DFT results

Ba$_2$As$_2$TeO$_9$ (space group P$\bar{1}$, #2) by r2SCAN -> bandgap pressure coefficient α$_P$ -21.2 meV/GPa, calculated dE_g/d ln V 1.01 eV, calculated change in the smallest direct energy gap per unit volumetric strain 1.19 eV, bulk modulus (K) 47.6 GPa
SbNS (space group P2$_1$/c, #14) by r2SCAN+rVV10 -> bandgap pressure coefficient α$_P$ -300 meV/GPa, calculated dE_g/d ln V 1.91 eV, calculated change in the smallest direct energy gap per unit volumetric strain -0.95 eV, bulk modulus (K) 6.4 GPa
CaCd$_2$Sb$_2$ (space group P$\bar{3}$m1, #164) by r2SCAN+rVV10 -> bandgap pressure coefficient α$_P$ 49.0 meV/GPa, calculated dE_g/d ln V -2.28 eV, calculated change in the smallest direct energy gap per unit volumetric strain -2.54 eV, bulk modulus (K) 46.5 GPa
MgCo$_2$Mn$_4$O$_{12}$ (space group C2, #5) by r2SCAN+U+rVV10 -> bandgap pressure coefficient α$_P$ -27.2 meV/GPa, calculated dE_g/d ln V 1.83 eV, calculated change in the smallest direct energy gap per unit volumetric strain 1.55 eV, volume dependence of the magnetic moment, ∂ln m/∂ln V 0.47, bulk modulus (K) 67.3 GPa